First-principles data

At the r²SCAN level, a (110)-oriented body-centered tetragonal indium metal surface (19.5 Å thin film) shows a surface energy per unit area of 0.40 J m⁻². In the lab, In (I4/mmm) shows a mean surface energy of 0.674 J/m² (high temperature, near melting point).
According to MACE-MPA-0 (machine-learned potential), a (11-20)-oriented AlInCO surface (space group P3m1, trigonal) (6.8 Å thin film) has a surface energy per unit area of 0.91 J m⁻².
At the PET-OMat-S (machine-learned potential) level, the (10-10) facet of MgS (magnesium monosulfide) (space group P63mc, hexagonal) (3.4 Å thin film) shows a surface energy per unit area of 0.40 J m⁻².
According to GGA-PBE, a (11-20)-oriented MoWTa surface (space group P3m1, trigonal) (9.1 Å thin film) has a surface energy per unit area of 2.89 J m⁻².
At the GGA-PBE level, a (101)-oriented CuRh2 surface (space group I4/mcm, tetragonal) (5.5 Å thin film) shows a surface energy per unit area of 1.63 J m⁻².
At the r²SCAN level, a (11-20)-oriented B3As2Sb surface (space group P3m1, trigonal) (7.0 Å thin film) shows a surface energy per unit area of 1.29 J m⁻².
According to GGA-PBEsol, the (11-20) surface of 6R-CaGe2 (space group R-3m) (4.0 Å film) has a surface energy per unit area of 0.80 J m⁻².
According to PET-MAD-S 1.6 (machine-learned potential), the (001) surface of GaCl2 (space group Pnna) (4.7 Å film) has a surface energy per unit area of 0.06 J m⁻².